With HSE06, we obtain for a neutral vacancy on the Ga sublattice (VGa) (site 6 of 6) in Ga$_6$AlAs$_4$Sb$_3$ (Cm) (42-atom cell) a computed gap between filled and empty levels of 0.000 eV.
With WC, we obtain for neutral antisite Se on the Te sublattice (SeTe) (site 1 of 2) in Ge$_6$S$_3$SeTe$_2$ (P1) (24-atom cell) a computed gap between filled and empty levels of 0.183 eV.
With HSE06, we obtain for a neutral vacancy on the C sublattice (VC) in K$_2$MgC$_2$O$_6$ (R-3m) (33-atom cell) a computed gap between filled and empty levels of 2.450 eV, a net spin moment of the cell of 4 μB and a largest spin moment on one atom of 1.395 μB.
Calculations on a neutral vacancy on the Bi sublattice (VBi) (8-fold site) in HfZr$_2$Ni$_4$Bi$_4$ (Fmm2) (33-atom cell) with HSE06 yield a computed gap between filled and empty levels of 0.204 eV, a net spin moment of the cell of 1 μB and a largest spin moment on one atom of 0.251 μB.
With rev-vdW-DF2, we obtain for Te substituting for In (TeIn) in β-indium monoselenide (P6$_3$/mmc) (1 in 16) a computed gap between filled and empty levels of 0.123 eV.
With mBEEF, we obtain for As substituting for Sb (AsSb) in MgAgAs-type LuPtSb (1 in 8) a computed gap between filled and empty levels of 0.000 eV.
Calculations on Se substituting for Sb (SeSb) (site 2 of 2) in ordered In$_{0.75}$Al$_{0.25}$As$_{0.5}$Sb$_{0.5}$ (P3m1) (1 in 8) with HSE06 yield a computed gap between filled and empty levels of 0.000 eV.
With r²SCAN, we obtain for Mg substituting for Li in LiCaSb (Pnma) (1 in 8) a computed gap between filled and empty levels of 0.000 eV.
Calculations on a neutral Zn-on-Te antisite (site 6 of 7) in HgZn6Te7 (P1) (28-atom cell) with PBEsol yield a computed gap between filled and empty levels of 0.172 eV and a computed widest gap near the Fermi level of 0.372 eV.
With HSE06, we obtain for Pb6SbSnS8 (P1) (far pair) a computed gap between filled and empty levels of 0.000 eV.
Calculations on Si substituting for Bi (SiBi) (site 1 of 3) in Bi$_3$InSe$_6$ (Cm) (1 in 9) with rVV10 (remark: doubtful: the moment doesn't fit the electron count, so bands are partly filled on this k-mesh) yield a computed gap between filled and empty levels of 0.000 eV.
Calculations on Pb$_5$Sn$_3$S$_8$ (Pmm2) with rSCAN yield a computed gap between filled and empty levels of 0.096 eV.
With PBEsol+U, we obtain for the neutral Zn self-interstitial ($\mathrm{Zn_{i}}$) in Cd$_2$Zn$_4$S$_3$Se$_3$ (P3m1) (48-atom cell) a computed gap between filled and empty levels of 0.000 eV.
Calculations on Bi substituting for Se (next to 1 Se) in LaSe2 (P21/c) (1 in 16) with HSE06 yield a computed gap between filled and empty levels of 0.000 eV.
With r²SCAN, we obtain for a neutral Be interstitial in BeV2O6 (C2) (36-atom cell) a computed gap between filled and empty levels of 0.455 eV.
Calculations on Si substituting for As (SiAs) (site 5 of 5) in In$_6$AlP$_2$As$_5$ (R3m) (20% Si) with HSE06 yield a computed gap between filled and empty levels of 0.000 eV.
Calculations on a neutral Rh-on-In antisite in Nb2Rh2InSb (I-42d) (24-atom cell) with HSE06 (remark: doubtful: the moment doesn't fit the electron count, so bands are partly filled on this k-mesh) yield a computed gap between filled and empty levels of 0.000 eV, a net spin moment of the cell of 2.5 μB and a largest spin moment on one atom of 1.215 μB.
Calculations on Cd4Hg2Se5Te (Cm) with r2SCAN-L yield a computed gap between filled and empty levels of 0.187 eV.
Calculations on As substituting for Te (AsTe) (next to 1 Pt and 2 Sn) in SnPtS$_2$Te$_2$ (Pm) (1 in 8) with optPBE-vdW yield a computed gap between filled and empty levels of 0.000 eV.
Calculations on Sb substituting for P (SbP) (site 2 of 4) in ordered In$_{0.875}$Al$_{0.125}$P$_{0.5}$As$_{0.5}$ (Cm) (1 in 12) with optB86b-vdW yield a computed gap between filled and empty levels of 0.064 eV.
Calculations on Ag substituting for Pd (AgPd) in pyrite-type palladium pernitride (1 in 8) with r2SCAN+rVV10 yield a computed gap between filled and empty levels of 0.000 eV.
Calculations on N substituting for Te (NTe) (next to 3 Sb) in BiSb$_2$Te$_3$ (P-3m1) (1 in 18) with r2SCAN+D3(BJ) yield a computed gap between filled and empty levels of 0.000 eV.
Calculations on Nb substituting for Cu (NbCu) in stannite copper zinc germanium selenide (1 in 8) with WC yield a computed gap between filled and empty levels of 0.000 eV.
With DSH, we obtain for Se substituting for Cu (SeCu) in chalcopyrite copper gallium telluride (1 in 16) a computed gap between filled and empty levels of 0.822 eV, a net spin moment of the cell of 1 μB and a largest spin moment on one atom of 0.343 μB.
With LDA, we obtain for Sn substituting for Bi (SnBi) in BiSb$_5$Te$_9$ (P3m1) (1 in 4) a computed gap between filled and empty levels of 0.000 eV.
With HSE06, we obtain for the neutral Bi self-interstitial ($\mathrm{Bi_{i}}$) in Mg$_2$RhBiO$_6$ (R3) (40-atom cell) (remark: doubtful: a missing or small moment may come from starting with too little spin, or none) a computed gap between filled and empty levels of 0.000 eV.
Calculations on Fe substituting for Ni (FeNi) in trirutile-type nickel tantalate (1 in 4) with HSE06 yield a computed gap between filled and empty levels of 1.892 eV, a net spin moment of the cell of 10 μB and a largest spin moment on one atom of 3.676 μB.
With r²SCAN, we obtain for Ti substituting for Sb in a sheet of SbBO3 (1 in 6) a computed gap between filled and empty levels of 1.501 eV.
Calculations on Fe substituting for Zn (FeZn) in ordered Hg$_{0.5}$Zn$_{0.5}$Se$_{0.75}$Te$_{0.25}$ (P-4m2) (1 in 8) with PBEsol yield a computed gap between filled and empty levels of 0.000 eV.
Calculations on Ba substituting for K (BaK) in KTlCl$_2$ (R3m) (1 in 7) with LC-ωPBE yield a computed gap between filled and empty levels of 5.349 eV, a net spin moment of the cell of 1 μB and a largest spin moment on one atom of 0.123 μB.
With rev-vdW-DF2, we obtain for P substituting for Se (next to 1 Pt and 2 Sn) in Sn2PtSe6 (C2/m) (1 in 18) a computed gap between filled and empty levels of 0.000 eV.
With HSE06, we obtain for Hg substituting for Au in Au2ZnAt4 (P-42m) (1 in 8) a computed gap between filled and empty levels of 0.000 eV.